DFT results

Q: What does PBEsol give for a (001)-oriented surface of alpha-cristobalite silica (P4_32_12, No. 96) (film 7.0 angstroms in thickness)?
A: The mean nearest-neighbour distance is 1.594 Å, the slab thickness between the outermost nuclei is 6.098 Å and the smallest interatomic separation is 1.529 Å.

Task: estimate the HSE06 result for the Si_P defect (next to 1 Al and 3 Ga) in Al2GaP3 (P3m1, No. 156) (8.33% Si-doped) (remark: doubtful).
Answer: net spin magnetization integrated over the cell 0.000 μB and maximum spin magnetic moment on a single atom 0.000 μB

Q: What does revPBE+D3(BJ) give for a (0001)-oriented surface of hcp gold (film 21.9 angstroms in thickness) (remark: doubtful)?
A: The surface energy per unit area is 1.68 J/m^2.
As measured, Au (Fm-3m) has a mean surface energy of 1.35 J/m² (solid-vapor interface).

Q: What does r²SCAN give for Ni4SiGeO8 (F-43m, No. 216) (remark: doubtful: it includes the strain energy of another functional's geometry)?
A: The E_f is -1.75 eV atom⁻¹.

Q: What does PBE give for a (100) film of IrO2 (about 9 Å thick, with S for the outermost O)?
A: The mean nearest-neighbour distance is 2.014 Å, the thickness between the outermost atoms is 9.662 Å and the first-neighbor distance from a substitutional site to the film's host atoms is 2.177 Å.

Q: What does rigid-ion Morse (force field) give for a (11-20)-oriented surface of ZnMg3O4 (R-3m, No. 166) (film 7.6 angstroms in thickness)?
A: The surface energy per unit area is 2.00 J/m^2.

Q: What does vdW-DF-C09 give for the Zr_Hf defect (next to 1 C and 5 N) in Hf4CN3 (C2/m, No. 12) (6.25% Zr-doped)?
A: The average DOS within approximately ±0.4 eV of the Fermi level is 0.263 states/eV per atom.

Q: What does EAM (force field) give for Fe3Co2Ni (P2/m) (remark: doubtful: it relaxed to a cell whose proportions differ from the given one's by over 8%)?
A: The volume is 11.4 Å^3/atom.